Q: What does DFT (r2SCAN) give for La3ZnAlS7 (space group P63)?
A: The energy of formation is -2.02 eV/atom.

Task: estimate the DFT-PBEsol result for Hf3GaN2 (space group P6_3/mmc).
Answer: net moment 0.00 μB/atom